Calculated properties

Sc2AsO2 in No. 139 / PBEsol / cell volume per atom: 15 Å3/atom
AgPt4 in No. 12 / PET-OMat-S (machine-learned potential) / cell volume per atom: 16 Å3/atom
TlVF3 in No. 221 / SevenNet-0 (machine-learned potential) / VRH shear modulus G: 19.82 GPa / isotropic Young's modulus in the Voigt–Reuss–Hill (VRH) scheme: 53.48 GPa / highest phonon frequency at q = 0 for the cell used in the calculation: 318.4 cm-1 / Poisson's ratio from the Hill-averaged bulk and shear moduli: 0.349 / longitudinal wave speed c_L in a polycrystal: 3.625 km/s / speed of sound (shear waves, polycrystal): 1.745 km/s
ordered Sr0.5Ca0.5F2 in No. 141 / vdW-DF2 / enthalpy of formation: -4.3 eV atom⁻¹